Compound	Space group	Theory	Calculated Eg [eV]	observed
KCaI3	Cmcm	G0W0 with spin-orbit coupling	5.95	-
TeBr2Cl2	P2/c	HSE06	3.11	-
PbBr2	Fm-3m	HSE06	3.63	PbBr2 (Pnma): band gap = 4.23 eV (from exciton spectrum)
BeB2S4	I-4	GW (G0W0 from r2SCAN)	3.80	-
Pb8InCs6	R-3	r2SCAN+rVV10	0.00	-
CdZrB2O6	R-3	HSE06	5.88	-
ScOCl	P4/nmm	r2SCAN+D4	4.44	-
MgRbSF	P6_3mc	HSE06	4.65	-
BiIrTi	F-43m	HSE06	1.38	-
HgPtO	R3m	optB86b-vdW	0.00	-
FrH	Pm-3m	HSE06	3.26	-
BiMg4KAs2	P4/mmm	HSE06	1.15	-